Simulation summary

Task: estimate the HSE06-D3(BJ)//r2SCAN+rVV10 result for the etch step (*Si)2(*SiH)SiF + HF(g) + HF(g) → (*Si)(*SiH)SiF2 + *SiH + HF(g) (HF breaking the Si-Si back bond, with a second HF as the proton's relay) on Si(100)-(2×1), with one H on each dimer atom (1.18 nm² cell) (remark: r2SCAN+rVV10 missed its lab check on barriers).
Answer: energy barrier from the adsorbed state 1.57 eV, energy of the TS referenced to the separated reactants 0.89 eV and reverse activation barrier relative to an intermediate 1.78 eV

Q: What does RPBE//r2SCAN+rVV10 give for the reaction AsH3(g) → AsH2* + H* (dissociative adsorption) at two bonded surface atoms (bare Ge and bare Ge) on Si(110) with H termination away from the reaction site (1.25 nm² supercell) (remark: r2SCAN+rVV10 missed its lab check on barriers)?
A: The energy barrier measured from the adsorbed state is 0.63 eV, the apparent barrier referenced to separated reactants is 0.62 eV and the reverse activation barrier Ea(rev) is 1.69 eV.

Task: estimate the HSE06-D3(BJ)//r2SCAN+rVV10 result for the reaction OH* + nPrCOOH → C4H7O2* + H2O (nPrCOOH = butanoic acid) on amorphous SiO2 surface bearing 4.1 OH groups per nm² (surface cell area 1.45 nm²) (remark: r2SCAN+rVV10 missed its lab check on barriers; one patch of a glass that a learned potential made; the slab has a lower form).
Answer: reaction barrier from the adsorbed state 1.14 eV and transition-state energy referenced to the reactants at infinite separation -0.22 eV

Q: What does r2SCAN+rVV10 give for the etch step (*N)2SiF2 + H2O(g) → (*N)SiF2(OH) + *NH (H2O breaking the Si-N back bond; once the site has reacted with 1 HF; the site also has a dative bond to *NH2) on β-Si3N4(0001) with surface densities of 6.0 NH2/nm² and 6.0 NH/nm² (1.50 nm² supercell) (remark: this method missed its lab check on barriers; a higher saddle may lie on the way)?
A: The energy barrier from the adsorbed state is 1.01 eV, the energy of the TS referenced to the separated reactants is 0.39 eV and the barrier height for the reverse reaction is 1.07 eV.